DFT results

## olivine-type Lu2ZnS4
r²SCAN results
electron occupation of the 5d subshell per lutetium atom: 1.8
electron occupation of the 4f subshell per lutetium atom: 14
DOS-weighted average of E − E_VBM over occupied Lu 4f states: -3.93 eV
electron occupation of the 3d subshell per zinc atom: 10
DOS-weighted average of E − E_VBM over occupied Zn 3d states: -6.09 eV
electron occupation of the 3p subshell per sulfur atom: 4.9

## LaBiCu2O2S2 (P4mm)
r²SCAN results
B/G: 2.43
longitudinal sound velocity: 4.36 km/s
transverse sound velocity: 2.25 km/s
average sound velocity: 2.52 km/s
Debye characteristic temperature: 294 K
κL,min: 0.76 W m-1 K-1

## Ta3Nb4W (P4/mmm)
r²SCAN results
computed E_gap with SO coupling: 0.00 eV

## Ca2MgRhO6 (C2/m)
r²SCAN results
shear elastic modulus: 64.5 GPa
modulus of elasticity in tension: 168 GPa
Poisson's ratio σ: 0.30
mass per unit volume: 4.42 g/cc
incompressibility K: 142 GPa
AU: 0.44

## CuScSe2 (P21/c)
r²SCAN results
formation energy: -1.29 eV/atom

## AgPdF5 (Immm)
r²SCAN results
Weiss constant θ: 124 K

## C28H28CdCl2N8 (P-1)
r²SCAN+rVV10 results
hole effective mass along a direction 17° from [110]: 18 m₀
hole effective mass at 8° from the c axis: 32 m₀

## Ta7In (Cmmm)
r²SCAN results
elastic constant C44: 86.2 GPa
elastic constant C55: 87.4 GPa
elastic constant C66: 67.5 GPa